DFT results

When Cd4GeS3Te2 in I4mm (on the lattice of Cd4SnS3Te2) is calculated with LDA, the avg. NN distance r_NN is 2.618 Å and the average nearest-neighbor distance at the 5-coordinate Ge site is 2.747 Å.
We ran PBEsol on chromium lead oxide (CrPbO4) in Cmmm (at the lattice parameters of CrSnO4) and found that its avg. NN distance r_NN is 1.899 Å and its average nearest-neighbor distance at the 6-coordinate Pb site is 2.099 Å.
We ran PBE+D3(BJ) on FeSbS4 in Cm ([010]–[001] shear strain: +4.5%) and found that its avg. NN distance r_NN is 2.448 Å, its distance from iron to the closest atom in its first coordination shell is 2.304 Å and its maximum distance from Fe to its first-shell neighbors is 2.329 Å.
When a free-standing 2D crystal of TiHfS2Se2 is calculated with PBEsol, the avg. NN distance r_NN is 2.501 Å, the thickness t measured between outermost atomic centres is 3.230 Å, the lattice parameter a is 3.467 Å, the lattice parameter b is 5.986 Å and the average nearest-neighbor distance at the 6-coordinate Hf site is 2.596 Å.
We ran PBE on lanthanum yttrium oxide (LaYO3) in P3m1 (under uniaxial strain of -2.25% in the [1-100] direction, other dimensions fixed) and found that its avg. NN distance r_NN is 2.320 Å, its distance from yttrium to the closest atom in its first coordination shell is 2.225 Å and its maximum distance from Y to its first-shell neighbors is 2.237 Å.
We ran PBE on RbBr in Fm-3m (on the lattice of RbI) and found that its avg. NN distance r_NN is 3.746 Å and its average nearest-neighbor distance at the 6-coordinate Br site is 3.746 Å.
We ran PBEsol on GaRu2Al in Fm-3m (on the lattice of GaNi2Al) and found that its avg. NN distance r_NN is 2.482 Å and its average nearest-neighbor distance at the 8-coordinate Ru site is 2.482 Å.
We ran rev-vdW-DF2 on molybdenum vanadium telluride (Mo3VTe8) in P-6m2 (ε_biax = +3% in the (0001) plane, all other strains zero) and found that its avg. NN distance r_NN is 2.748 Å, its distance from molybdenum to the closest atom in its first coordination shell is 2.756 Å and its maximum distance from Mo to its first-shell neighbors is 2.758 Å.
When copper indium sulfide (CuInS2) in I-42d (at the lattice parameters of CuInSe2) is calculated with r2SCAN, the avg. NN distance r_NN is 2.485 Å and the average nearest-neighbor distance at the 4-coordinate S site is 2.518 Å.
We ran r2SCAN on Ti5CN4 in I4/m (on the lattice of Hf5CN4) and found that its avg. NN distance r_NN is 2.163 Å and its average nearest-neighbor distance at the 6-coordinate Ti site is 2.271 Å.
When barium strontium tin oxide (BaSr2Sn3O9) in P4/mmm (at the lattice parameters of BaSr2Ti3O9) is calculated with PBEsol, the avg. NN distance r_NN is 2.117 Å and the average nearest-neighbor distance at the 6-coordinate Sn site is 1.961 Å.
We ran PBEsol on niobium iron silicide (NbFe6Si6) in P6/mmm (at the lattice parameters of NbFe6Ge6) and found that its avg. NN distance r_NN is 2.471 Å and its d_avg (Si site to first-shell neighbours) is 2.493 Å.
When a sheet of SnPt3Se8 is calculated with PBEsol, the avg. NN distance r_NN is 2.520 Å, the thickness t measured between outermost atomic centres is 2.788 Å, the lattice parameter a is 7.451 Å and the average nearest-neighbor distance at the 6-coordinate Pt site is 2.505 Å.
We ran PBEsol on TiNbNO3 in P21 (at the lattice parameters of ZrNbNO3) and found that its avg. NN distance r_NN is 1.943 Å and its average nearest-neighbor distance at the 7-coordinate Ti site is 2.127 Å.
When the Sc-Ni compound ScNi5 in P6/mmm (under uniaxial strain of -2.4% in the [0001] direction, other dimensions fixed) is calculated with PBE, the avg. NN distance r_NN is 2.432 Å, the distance from scandium to the closest atom in its first coordination shell is 2.740 Å and the maximum distance from Sc to its first-shell neighbors is 3.062 Å.
We ran PBEsol on La2YAlO6 in P4/mmm (on the lattice of La2ScAlO6) and found that its avg. NN distance r_NN is 2.040 Å and its average nearest-neighbor distance at the 6-coordinate Y site is 2.014 Å.
When TaN in P-6m2 (on the lattice of MoN) is calculated with PBE, the avg. NN distance r_NN is 2.188 Å and the average nearest-neighbor distance at the 6-coordinate Ta site is 2.188 Å.
We ran r2SCAN on yttrium tungsten oxide (Y2WO6) in Cmce (at the lattice parameters of Bi2WO6) and found that its avg. NN distance r_NN is 2.048 Å and its average nearest-neighbor distance at the 5-coordinate Y site is 2.247 Å.
When TaNbRu5Co in Immm (+3% uniaxial strain along [100], other dimensions held) is calculated with PBE, the avg. NN distance r_NN is 2.732 Å, the distance from tantalum to the closest atom in its first coordination shell is 2.732 Å and the maximum distance from Ta to its first-shell neighbors is 2.812 Å.
When a free-standing 2D crystal of WMoSe3Te (in-plane uniaxial ε = +1.5%, ⊥ shortest lattice translation, other dimensions kept constant) is calculated with PBE, the avg. NN distance r_NN is 2.579 Å, the thickness t measured between outermost atomic centres is 3.538 Å, the distance from tellurium to the closest atom in its first coordination shell is 2.717 Å and the maximum distance from Te to its first-shell neighbors is 2.737 Å.
When Si3C in R3m (under uniaxial strain of -4.5% in the [1-100] direction, other dimensions fixed) is calculated with PBE, the avg. NN distance r_NN is 2.000 Å, the distance from silicon to the closest atom in its first coordination shell is 1.898 Å and the maximum distance from Si to its first-shell neighbors is 2.323 Å.
We ran PBEsol on strontium cadmium fluoride (SrCd2F6) in P-3m1 (at the lattice parameters of SrCa2F6) and found that its avg. NN distance r_NN is 2.341 Å and its average nearest-neighbor distance at the 8-coordinate Cd site is 2.366 Å.
When a sheet of Hf2ZrS6 (+0.75% biaxial strain in its plane) is calculated with PBEsol, the avg. NN distance r_NN is 2.539 Å, the thickness t measured between outermost atomic centres is 2.876 Å, the distance from hafnium to the closest atom in its first coordination shell is 2.536 Å and the maximum distance from Hf to its first-shell neighbors is 2.541 Å.
We ran PBEsol on a free-standing 2D crystal of Ta3Se4S2 and found that its avg. NN distance r_NN is 2.510 Å, its thickness t measured between outermost atomic centres is 3.346 Å, its lattice parameter a is 5.897 Å, its lattice parameter b is 10.21 Å and its average nearest-neighbor distance at the 6-coordinate Ta site is 2.544 Å.
When Chevrel phase Mo6CaS8 (under uniaxial strain of +1.6% in the [0001] direction, other dimensions fixed) is calculated with PBEsol, the avg. NN distance r_NN is 2.431 Å, the distance from molybdenum to the closest atom in its first coordination shell is 2.391 Å and the maximum distance from Mo to its first-shell neighbors is 2.755 Å.
We ran PBEsol on HfZr4CN4 in Imm2 ([100]–[001] shear strain: +0.75%) and found that its avg. NN distance r_NN is 2.259 Å, its distance from hafnium to the closest atom in its first coordination shell is 2.231 Å and its maximum distance from Hf to its first-shell neighbors is 2.282 Å.
When SiO2 in P6322 (ε_biax = +1.5% in the (11-20) plane, all other strains zero) is calculated with PBE, the avg. NN distance r_NN is 1.626 Å, the distance from silicon to the closest atom in its first coordination shell is 1.626 Å and the maximum distance from Si to its first-shell neighbors is 1.629 Å.
When MgVPCl in P4/mmm (at the lattice parameters of MgVPBr) is calculated with PBE, the avg. NN distance r_NN is 2.630 Å and the average nearest-neighbor distance at the 6-coordinate Cl site is 2.676 Å.
When CoAl in P213 (+3.6% biaxial strain in the (111) plane, other dimensions held) is calculated with PBEsol, the avg. NN distance r_NN is 2.412 Å, the distance from aluminum to the closest atom in its first coordination shell is 2.385 Å and the maximum distance from Al to its first-shell neighbors is 2.925 Å.
When sodium indium tin oxide (NaInSnO4) in Pmc21 (at the lattice parameters of CuInSnO4) is calculated with r2SCAN, the avg. NN distance r_NN is 2.104 Å and the average nearest-neighbor distance at the 3-coordinate Na site is 2.222 Å.
When niobium manganese silicide (NbMnSi) in P-62m (ε_biax = +3% in the (0001) plane, all other strains zero) is calculated with PBEsol, the avg. NN distance r_NN is 2.484 Å, the distance from niobium to the closest atom in its first coordination shell is 2.628 Å and the maximum distance from Nb to its first-shell neighbors is 2.892 Å.
We ran PBEsol on zirconium titanium silicide (ZrTiSi2) in Pmmn (at the lattice parameters of ZrTiGe2) and found that its avg. NN distance r_NN is 2.647 Å and its average nearest-neighbor distance at the 8-coordinate Si site is 2.712 Å.